Computed values

[r2SCAN meta-GGA] amorphous In-Zn-O with In:Zn = 1:1, O atom (bonded to 2 In and 2 Zn; 3.02 Å from the defect) at an O vacancy holding one H (charge -1; as H on metal; the missing O was bonded to 3 In and 1 Zn; nearest metals In at 1.7 Å, In at 2.3 Å, In at 2.5 Å, In at 2.5 Å and Zn at 3.5 Å) (remark: such values missed their lab check; a learned potential made the glass; it may ionize in a larger cell; metals trap two of the electrons, and in HSE06 such forms are almost never as stable as charge +1): electric quadrupole coupling constant C_Q of the O-17 nucleus = 6.49 MHz, asymmetry parameter of the nuclear quadrupole interaction = 0.34
[PBE0-D3(BJ)] gaseous Zr(OH)(OMe)3: shortest Zr-O bond length (center to ligand) = 1.922 Å, longest Zr–O distance from central atom to ligand = 1.933 Å, intrinsic atomic orbital charge on the central Zr = 1.63 e, atoms-in-molecules (AIM) charge of the central Zr atom = 2.67 e
[r²SCAN-D4/SMD//B3LYP-D4 with 12 explicit outer waters] aqueous speciation reaction [MoO2(OH)2(H2O)] + C6H5NO2 = [MoO2(C6H4NO2)(OH)(H2O)] + H2O, ligand, in any protonation state: picolinate (remark: not checked against measurements, and ωB97M-V/SMD's mean absolute error on binding constants is 1.8 log units; a structure keeps a stray imaginary mode): logarithmic equilibrium constant log K at 25 °C = 4.7
[r²SCAN on r²SCAN+rVV10 geometries] a-Si3N4 with 4.3 NH2/nm² and 4.3 NH/nm², Cl atom (no bond to the surface; accepting 3 H bonds from N) of reacted HCl (split into Cl (with no bond to the surface) and H (on N)), θ = 0.86 nm⁻² (remark: one small patch, and a learned potential made the glass; the surface is metastable, as it has a lower form; other products may be lower): net Bader charge of the chlorine atom in the ground state = -0.80 e, Cl Bader charge (core-hole state, incl. hole charge) = 0.02 e, screening electrons gained by the adsorbate with the core hole (Bader count, which overstates charge transfer) = 0.18
[r²SCAN-D4//ωB97X-D3(BJ)] gas-phase dissociative electron attachment e⁻ + Co(NH2)(chd) → Co(chd) + NH2⁻, chd: 1,3-cyclohexadiene (remark: not checked against measurements; a ground state's spin is unsure): thermochemical threshold E_th(0 K) = 2.95 eV
[rev-vdW-DF2 on r²SCAN+rVV10 geometries] glassy TiO2, one H2O molecule (remark: not checked against measurements; a learned potential made the glass; for the intact gas, which may also react with the glass): incorporation energy at the lowest-energy site (relative to the isolated gas species, negative if bound, median of 5 supercells) = -0.58 eV
[B2GP-PLYP-D3(BJ)//ωB97X-D3(BJ)] OH⁻ + TiF(OH) fragmentation channel in DEA to gaseous TiF(OH)2 (remark: not checked against measurements): thermochemical threshold E_th(0 K) = 3.39 eV
[ωB97X-D3(BJ)] gaseous W(CO)(NH3)⁺, sextet, cation of: ammine(carbonyl)tungsten: W–C distance = 2.111 Å, W–N distance = 2.241 Å, C–W–N angle = 180 degrees